Computed values

| Compound | Symmetry | Method | Remark | Formation energy [eV per atom] |
|---|---|---|---|---|
| GaAg₂LaS₄ | I4̄ | MACE-MPA-0 (machine-learned potential) | - | -0.85 |
| Th₄SiGe₃Se₄ | C2/m | r2SCAN | - | -1.43 |
| ZnGe3O4 | Pmm2 | MS-PBEl | doubtful: it includes the strain energy of another functional's geometry | -0.95 |
| CuAgGaAlO4 | I-4 | vdW-DF | - | -1.66 |
| Au₂RbK₂CsP₂ | Pm | HSE06 | - | -0.48 |
| B₄CO₄ | I4̄ | SevenNet-l3i5+D3(BJ) (machine-learned potential) | - | -1.76 |
| RbPI6 | C2/m | PBEsol | - | -0.52 |
| Ca₃GeO | Imma | MACE-MPA-0 (machine-learned potential) | - | -1.63 |